{"compound": "trigonal ordered MgTe0.2Se0.8", "space_group": "P3m1", "method": "r²SCAN + spin-orbit coupling", "SOC-induced valence-band spin splitting [meV]": 0.00, "CB spin splitting [meV]": 0.00}
{"compound": "orthorhombic ZnMgLa2Te5", "space_group": "Cmc21", "method": "r²SCAN + spin-orbit coupling", "SOC-induced valence-band spin splitting [meV]": 0.00, "spin-splitting parameter α of the valence band [eV Å]": 0.09, "CB spin splitting [meV]": 0.00}
{"compound": "orthorhombic Al2Sr3N4", "space_group": "Pnna", "method": "r²SCAN + spin-orbit coupling", "SOC-induced valence-band spin splitting [meV]": 0.00, "spin-splitting parameter α of the valence band [eV Å]": 0.00, "CB spin splitting [meV]": 0.00, "CB spin-splitting coefficient α [eV Å]": 0.00}
{"compound": "C12H9F6N4P", "space_group": "P21", "method": "r²SCAN + spin-orbit coupling", "SOC-induced valence-band spin splitting [meV]": 0.00, "CB spin splitting [meV]": 0.00}
{"compound": "orthorhombic InCa2Cl5", "space_group": "Cmcm", "method": "r²SCAN + spin-orbit coupling", "SOC-induced valence-band spin splitting [meV]": 0.00, "spin-splitting parameter α of the valence band [eV Å]": 0.00, "CB spin splitting [meV]": 0.00, "CB spin-splitting coefficient α [eV Å]": 0.00}
{"compound": "C8H20ClCrNO3", "space_group": "C2", "method": "r²SCAN + spin-orbit coupling", "SOC-induced valence-band spin splitting [meV]": 0.00, "CB spin splitting [meV]": 0.00}
{"compound": "trigonal ZnBa3Sb2O9", "space_group": "P-3m1", "method": "r²SCAN + spin-orbit coupling", "SOC-induced valence-band spin splitting [meV]": 0.00, "spin-splitting parameter α of the valence band [eV Å]": 0.00, "CB spin splitting [meV]": 0.00, "CB spin-splitting coefficient α [eV Å]": 0.00}
{"compound": "monoclinic Sr3Ge2P4", "space_group": "P21/c", "method": "r²SCAN + spin-orbit coupling", "SOC-induced valence-band spin splitting [meV]": 0.00, "spin-splitting parameter α of the valence band [eV Å]": 0.00, "CB spin splitting [meV]": 0.00, "CB spin-splitting coefficient α [eV Å]": 0.00}